DFT results

| crystal | symmetry | case | theory | remark | result |
|---|---|---|---|---|---|
| Na16Ba6N | Im-3m | - | r²SCAN-L | - | density of states within about 0.4 eV of the Fermi energy 0.796 states/eV per atom |
| W2Mo8Cr | C2/m | - | MACE-MPA-0 (machine-learned potential) | - | formation energy per atom 0.03 eV atom⁻¹ |
| Li6AsSb(11-20) | P-6m2, No. 187 | 11.2 Å thick layer | mBEEF | - | IP 4.46 eV |
| MgNi2P2(100) | I4/mmm, No. 139 | 5.7 Å thick layer | DFT-HSE06 | doubtful: it includes the strain energy of another functional's geometry | surface energy γ 1.12 J m⁻² |
| LaBiTe | Pnma, No. 62 | - | DFT-r2SCAN | - | direction-averaged hole mass m_h (harmonic mean) 0.354 m_0 |
| SrCaNb2O6(100) | I-42m, No. 121 | 8.4 Å thick layer | DFT-r2SCAN | - | electron work function 2.61 eV |
| Ru2CoAl3 | I4/mmm | Fe substituting for Co, 25% Fe | DFT-HSE06 | - | spin polarisation near the Fermi level -15.45 %; total spin magnetic moment of the cell 5.541 μB; largest single-site spin moment (m_max) 3.209 μB |
| Ga8Te3Se5 | - | As_Se (site 1 of 5) in a sheet, with 6.67% arsenic | DFT-PBEsol | doubtful | EA 5.35 eV |
| K2NaAg3C6N6 | P-31m, No. 162 | neutral Ag_i, relative to the pure elements, supercell of 54 atoms | AM05 | doubtful: it includes the strain energy of another functional's geometry | ΔE_f 1.84 eV |
| GeSi5 | Pmm2, No. 25 | B_Si (site 3 of 7), with 2.5% boron | DFT-PBEsol | - | theoretical maximum gap around the Fermi energy 0.268 eV; theoretical energy gap between occupied and unoccupied states 0.000 eV |
| LaFAt2 | R3m | - | HSE06+D3 | - | theoretical E_gap 3.11 eV |
| Pd2GeSi(110) | P4mm, No. 99 | 9.6 Å thick layer | DFT-PBEsol | - | surface energy γ 0.87 J m⁻² |